tetragonal Cd14 Te16 Ti1 [P-42m, tetragonal]
functional: r²SCAN+rVV10
mean atomic volume: 35 Å³/atom

monoclinic Al2 Ni4 O25 Ti9 [P2<sub>1</sub>, monoclinic]
functional: r²SCAN+U
mean atomic volume: 11 Å³/atom